First-principles data

[DFT-PBE] ordered SnSi₁.₅Ge₁.₅C (space group P1, no. 1), N at the C position (N_{C}) (next to 1 Si), substituted fraction x = 1/6: lattice parameter along the a axis = 3.805 Å, lattice constant b = 5.356 Å, length of lattice vector c = 9.987 Å, average nearest-neighbor distance at the doped site = 1.817 Å, relative variation of the volume per atom = 0.286 %
[DFT-PBE] α-ZnAl₂S₄, neutral Al-site vacancy (V_{Al}), 28-atom cell, chemical potentials of the pure elements: formation energy = 6.20 eV
[DFT-PBEsol] Cd2Hg2SeTe3 (space group P3m1), (11-20) surface, 4.5 Å film: calculated band gap = 1.77 eV
[DFT-r2SCAN] NbWSe₂Te₂ (space group P6̄m2, no. 187), neutral Se-site vacancy (V_{Se}), 24-atom cell, chemical potentials of the pure elements (remark: doubtful: it includes the strain energy of another functional's geometry): formation energy = 2.34 eV
[DFT-PBE] LaPdRuSn2 (space group I-4m2), (100) surface, 8.9 Å film: workfunction = 3.70 eV
[DFT-PBE] rock-salt InN (space group Fm-3m) (remark: doubtful): average DOS within approximately ±0.4 eV of the Fermi level = 0.037 states/eV per atom
[PET-MAD-S 1.6 (machine-learned potential)] ordered Zr₀.₅Ti₀.₅Si (space group Pmn2₁, no. 31), (100) surface plane, slab thickness = 7.4 Å: specific surface energy = 1.98 J/m^2
[PW91] RbBi2 (space group Fd-3m) (remark: doubtful): average DOS within approximately ±0.4 eV of the Fermi level = 0.564 states/eV per atom
[GFN1-xTB (tight binding)] InGa₂Al₃P₆ (space group P31m, no. 157): bulk modulus B_0 = 71 GPa
[PET-OMAD-S (machine-learned potential)] wurtzite InSb, (112̄0) surface plane, slab thickness = 6.9 Å: specific surface energy = 0.39 J/m^2
[DFT-PBEsol] TiTaSi₂ (space group Immm, no. 71), (100) surface plane, slab thickness = 3.5 Å: workfunction = 3.73 eV
[DFT-PBE] Zr₂PtZn (space group P4mm, no. 99) (remark: doubtful: it includes the strain energy of another functional's geometry): enthalpy of formation = -0.55 eV/atom